Simulation summary

CuSi (Immm)
functional: GAM
lowest ω_opt(Γ) (< 0 if imaginary): 81.81 cm^-1

tetragonal Mg1 Pb4 S3 Se2 (I4mm)
functional: PBEsol
lowest ω_opt(Γ) (< 0 if imaginary): 23.14 cm^-1

trigonal Bi2 Sr3 (P-3m1)
functional: HSE06
lowest ω_opt(Γ) (< 0 if imaginary): 55.66 cm^-1

orthorhombic ordered AlP0.2As0.2Sb0.6 (Imm2)
functional: r²SCAN+D3(BJ)
lowest ω_opt(Γ) (< 0 if imaginary): 57.59 cm^-1

orthorhombic Co1 Ir1 Mo1 W1 (Pmmm), +1.2% (001) biaxial strain
functional: r2SCAN
lowest ω_opt(Γ) (< 0 if imaginary): 118.3 cm^-1

trigonal Al1 Ga1 N1 P1 (P3m1)
functional: PET-OMat-S (machine-learned potential)
lowest ω_opt(Γ) (< 0 if imaginary): 108.2 cm^-1

tetragonal ordered Cs0.5Na0.5LiTe (P4mm)
functional: PBEsol
lowest ω_opt(Γ) (< 0 if imaginary): 51.89 cm^-1
average ε_∞: 4.707
directionally averaged lattice thermal conductivity κ_L at 300 K: 1.158 W/m·K
lattice thermal conductivity κ_⊥ (normal to c) at 300 K: 1.463 W/m·K
κ_L,c(300 K): 0.548 W/m·K
orientation-averaged phonon thermal conductivity at 300 K for isotopically pure material: 1.167 W/m·K

orthorhombic F3 I1 (Cmc21), pressurized to 2 GPa
functional: PET-MAD-S 1.6+D3(BJ) (machine-learned potential)
remark: doubtful: it relaxed to a cell whose proportions differ from the given one's by over 8%
lowest ω_opt(Γ) (< 0 if imaginary): -33.16 cm^-1

tetragonal Ga2 Mg1 Te4 (P-42m)
functional: PBEsol
lowest ω_opt(Γ) (< 0 if imaginary): 50.47 cm^-1
directionally averaged lattice thermal conductivity κ_L at 300 K: 4.032 W/m·K
lattice thermal conductivity κ_⊥ (normal to c) at 300 K: 4.963 W/m·K
κ_L,c(300 K): 2.172 W/m·K
orientation-averaged phonon thermal conductivity at 300 K for isotopically pure material: 4.121 W/m·K

triclinic F5 H2 In1 (P1)
functional: r²SCAN+D3(BJ)
lowest ω_opt(Γ) (< 0 if imaginary): 80.33 cm^-1

tetragonal Cu1 La1 Sb2 (P4/nmm)
functional: PET-MAD-S 1.6 (machine-learned potential)
lowest ω_opt(Γ) (< 0 if imaginary): 35.76 cm^-1

orthorhombic I3 Rb2 Tl1 (Immm), -1.5% (001) biaxial strain
functional: LDA
lowest ω_opt(Γ) (< 0 if imaginary): 24.52 cm^-1

Sc6O (P-31m), at 1.5 GPa
functional: MACE-MPA-0 (machine-learned potential)
lowest ω_opt(Γ) (< 0 if imaginary): 146.3 cm^-1

cubic Al1 Nb1 O4 (F-43m)
functional: PET-OMat-S (machine-learned potential)
lowest ω_opt(Γ) (< 0 if imaginary): 51.92 cm^-1

LiNbO3-type MgTiO3
functional: PBEsol
lowest ω_opt(Γ) (< 0 if imaginary): 239.8 cm^-1
average ε_∞: 5.146
direction-averaged n(0): 2.268
extraordinary minus ordinary refractive index: -0.115
lab value: MgTiO3 (geikielite (hexagonal), R-3): refractive index 2.19 (mean index)

cubic ordered Y3Sn0.5Si0.5C (Fm-3m)
functional: HSE06
lowest ω_opt(Γ) (< 0 if imaginary): 46.80 cm^-1

orthorhombic Bi3 P1 S2 (Immm)
functional: r2SCAN
lowest ω_opt(Γ) (< 0 if imaginary): -31.55 cm^-1

monoclinic Cd2 K2 O1 Se2 (C2/m)
functional: LDA
lowest ω_opt(Γ) (< 0 if imaginary): 61.49 cm^-1

C15 NbCo2, +1% (001) biaxial strain
functional: PBEsol
lowest ω_opt(Γ) (< 0 if imaginary): -79.27 cm^-1

1T-SnSe2 (P-3m1)
functional: LDA
lowest ω_opt(Γ) (< 0 if imaginary): 129.4 cm^-1

tetragonal As2 Mg1 (I4122), [110], [001] shear strain component = +3.6%
functional: PBEsol
lowest ω_opt(Γ) (< 0 if imaginary): 73.30 cm^-1
directionally averaged lattice thermal conductivity κ_L at 300 K: 3.945 W/m·K
lattice thermal conductivity κ_⊥ (normal to c) at 300 K: 3.298 W/m·K
κ_L,c(300 K): 5.241 W/m·K
orientation-averaged phonon thermal conductivity at 300 K for isotopically pure material: 3.969 W/m·K

cubic Ag1 Cu1 Mg1 Zr1 (F-43m)
functional: PBEsol
lowest ω_opt(Γ) (< 0 if imaginary): 104.6 cm^-1
EPC constant λ: 0.279
electron mean free path (EMFP) at 300 K: 8.408 nm

orthorhombic B2 Ir1 Mn2 (Cmmm)
functional: PET-OMat-S (machine-learned potential)
lowest ω_opt(Γ) (< 0 if imaginary): 140.1 cm^-1

tetragonal Cu2 La1 Lu1 O2 Te2 (P4mm)
functional: PBEsol
lowest ω_opt(Γ) (< 0 if imaginary): 44.34 cm^-1

tetragonal Ag1 Eu1 Sn3 (I4mm)
functional: HSE06
lowest ω_opt(Γ) (< 0 if imaginary): 39.35 cm^-1

Ca2PdSn3 (Cm)
functional: PBEsol
lowest ω_opt(Γ) (< 0 if imaginary): 60.84 cm^-1
EPC constant λ: 0.610
electron mean free path (EMFP) at 300 K: 4.535 nm

NbMo3 (Fm-3m)
functional: r2SCAN
lowest ω_opt(Γ) (< 0 if imaginary): 217.3 cm^-1

TlP (I4/m), at 1 GPa
functional: PBEsol
lowest ω_opt(Γ) (< 0 if imaginary): 27.44 cm^-1

monoclinic ordered Al2As0.5Sb0.5Bi (P2/m), pressurized to 2 GPa
functional: HSE06
lowest ω_opt(Γ) (< 0 if imaginary): -29.22 cm^-1

tetragonal Au1 Ca1 Pt2 Y2 (I4mm)
functional: PBEsol
lowest ω_opt(Γ) (< 0 if imaginary): 38.61 cm^-1

2H-WSe2, [11-20], [1-100] shear strain component = +3.6%
functional: PET-OMAD-S+D3(BJ) (machine-learned potential)
lowest ω_opt(Γ) (< 0 if imaginary): 28.27 cm^-1

tetragonal Nb1 Ni2 Si3 (P-4m2)
functional: r2SCAN
lowest ω_opt(Γ) (< 0 if imaginary): 145.8 cm^-1